First-principles data

Zinc on the cobalt site (next to 8 Co and 4 Ir) in orthorhombic Co3Ir (Cmmm) (doped with 4.17% zinc) was studied in PBEsol, where its a-axis lattice constant equals 5.080 Å, its b lattice parameter equals 7.088 Å, its c-axis lattice parameter equals 2.569 Å, its avg. dopant–NN distance (12 neighbors) equals 2.579 Å and its relative change in volume per atom equals 0.779 %. A (001) slab of monoclinic AsCo2SbSe2 (P21) (11.6 Å thick layer) was studied in PBEsol, where its γ_surf equals 1.06 J/m2. SnC3Si8 (Cm) was studied in PBEsol, where its compression modulus equals 127 GPa. A (100) slab of orthorhombic YCrO3 (yttrium chromite) (Pnma) (11.0 Å thick layer) was studied in PBEsol (remark: not the ground state), where its ionization potential (IP) equals 3.91 eV.